At the DFT-LDA level, Cs3AlGa2Bi3H3 (space group R3) (remark: doubtful: it includes the strain energy of another functional's geometry) shows a ΔH_mix relative to CsGaBiH (P3m1) and CsAlBiH (P3m1) of 2.119 meV/atom.